trigonal CaLaIrCu (P3m1)
functional: PET-OMat-S (machine-learned potential)
bulk modulus: 62 GPa

monoclinic AlInGaBAs$_{4}$ (Pm)
functional: PBEsol
bulk modulus: 76 GPa

tetragonal Sc$_{6}$HfZrCu$_{4}$ (I4/mmm)
functional: PBEsol
bulk modulus: 89 GPa

cubic NbPdCu$_{4}$ (F$\bar{4}$3m)
functional: HSE06
bulk modulus: 173 GPa

tetragonal MoCuZn (P4mm)
functional: HSE06
bulk modulus: 157 GPa

YRh3Ga2 (P6/mmm)
functional: HSE06
bulk modulus: 161 GPa

Ta2FeCoPd4 (Cmmm)
functional: EAM (force field)
remark: doubtful: it relaxed to a cell whose proportions differ from the given one's by over 8%
bulk modulus: 224 GPa

hexagonal YAu$_{2}$Al$_{3}$ (P6/mmm)
functional: PBEsol
bulk modulus: 114 GPa

tetragonal CaPd$_{2}$PGe (I4mm)
functional: MACE-MPA-0 (machine-learned potential)
bulk modulus: 88 GPa

monoclinic CaOF (C2/m)
functional: PBEsol
bulk modulus: 93 GPa

hexagonal ScTi$_{2}$Zn$_{6}$ (P6/mmm)
functional: PET-OMat-S (machine-learned potential)
bulk modulus: 91 GPa

orthorhombic ScSeF (Cmcm)
functional: r2SCAN
bulk modulus: 69 GPa

Y3AsBi2 (P-3m1)
functional: MACE-MPA-0 (machine-learned potential)
bulk modulus: 58 GPa

PdAuIn2 (P-3m1)
functional: PET-OMat-S (machine-learned potential)
bulk modulus: 71 GPa

orthorhombic BeZn$_{3}$SeTe$_{3}$ (Amm2)
functional: PET-MAD-S 1.6 (machine-learned potential)
bulk modulus: 52 GPa

cubic Ba$_{2}$ScSnO$_{6}$ (Fm$\bar{3}$m)
functional: r2SCAN
bulk modulus: 142 GPa

cubic LiTaRuGe (F$\bar{4}$3m)
functional: PET-OMat-S (machine-learned potential)
bulk modulus: 172 GPa

monoclinic Ga$_{4}$N$_{3}$P (Cm)
functional: PBEsol
bulk modulus: 142 GPa

tetragonal Hf$_{2}$Zr$_{3}$Cu (P4/mmm)
functional: PET-OMat-S (machine-learned potential)
bulk modulus: 94 GPa

orthorhombic W$_{5}$Pt (Cmmm)
functional: PBEsol
bulk modulus: 316 GPa

rhombohedral CdZnSn$_{2}$O$_{6}$ (R3)
functional: MACE-MPA-0 (machine-learned potential)
bulk modulus: 129 GPa

ordered HgS0.2Se0.2Te0.6 (R3m)
functional: SOGGA
bulk modulus: 47 GPa

tetragonal ScAsS (P4/nmm)
functional: PET-OMat-S (machine-learned potential)
bulk modulus: 89 GPa

rhombohedral CsLi$_{2}$BiBr$_{6}$ (R$\bar{3}$)
functional: SevenNet-0 (machine-learned potential)
bulk modulus: 10 GPa